tetragonal NbAl3 (niobium trialuminide) (No. 139), Cl_{i} diffusion, at the highest saddle for diffusion in three dimensions, Cl next to 3 Al and 2 Nb, host Al displaced off the lattice sites; r2SCAN; minimum Cl-Al distance: 2.07 angstrom; minimum Cl-Nb distance: 2.34 angstrom; Cl–vacancy distance (vacancy on the nearest ideal Al site): 1.07 angstrom; chlorine hopping distance: 1.58 angstrom
hexagonal V2AlC (vanadium aluminium carbide) (No. 194), Cl at an interstitial site, most stable site, Cl next to 3 Al and 2 V; r2SCAN; minimum Cl-Al distance: 2.22 angstrom; minimum Cl-V distance: 2.24 angstrom; distance from Cl to the nearest ideal Al lattice site: 1.67 angstrom